r2SCAN meta-GGA predicts that Si substituting for C (site 3 of 3) in TaNbW2C3 (R3m) (1 in 12) has an electronic DOS in a window of about ±0.4 eV centered on the Fermi energy of 0.422 states/eV per atom. optB88-vdW gives Sc3Hf5N8 (R-3m) an electronic DOS in a window of about ±0.4 eV centered on the Fermi energy of 0.259 states/eV per atom. LAK gives Cu₂Ca₃O₅ (Immm, no. 71) an electronic DOS in a window of about ±0.4 eV centered on the Fermi energy of 0.186 states/eV per atom. DFT (PBEsol) gives neutral H in an interstitial position in Ni₄MnCa₂As₃ (P4̄m2, no. 115) (30-atom simulation cell) (remark: not the ground state) an electronic DOS in a window of about ±0.4 eV centered on the Fermi energy of 0.650 states/eV per atom, a spin polarization ratio near the Fermi energy of 4.79 %, a net spin magnetic moment per cell of 10.48 μB and a maximum local spin moment of 3.330 μB. optB88-vdW gives Hf substituting for Zr in Zr2MoB6 (P6/mmm) (1 in 12) an electronic DOS in a window of about ±0.4 eV centered on the Fermi energy of 0.372 states/eV per atom. vdW-DF2 predicts that Al substituting for B in Pd2B (Pnnm) (1 in 8) has an electronic DOS in a window of about ±0.4 eV centered on the Fermi energy of 0.306 states/eV per atom. SCAN+rVV10 gives a neutral Sb vacancy in Pd6InSb (P4/mmm) (32-atom cell) an electronic DOS in a window of about ±0.4 eV centered on the Fermi energy of 0.696 states/eV per atom. r2SCAN+SOC gives a neutral Al vacancy in Ag2CuAl (P2/m) (32-atom cell) an electronic DOS in a window of about ±0.4 eV centered on the Fermi energy of 0.275 states/eV per atom.